Formula, Symmetry, Theory, Remark, Result
PbTi₃, "Cmcm, orthorhombic", HSE06, -, volume per atom 18.2 Å³/atom
GaZr₂P, "R-3m, rhombohedral", r2SCAN, -, wavenumber of the lowest-lying optical phonon at the Brillouin zone centre (negative if imaginary) 154.4 cm^-1
AlGa₃PAs₃, "R3m, rhombohedral", r2SCAN, -, wavenumber of the lowest-lying optical phonon at the Brillouin zone centre (negative if imaginary) 53.88 cm^-1
CuGeAsS, R3m, PET-MAD-S 1.6 (machine-learned potential), without LO-TO splitting, maximum zone-center phonon frequency (no LO-TO splitting) 373 cm^-1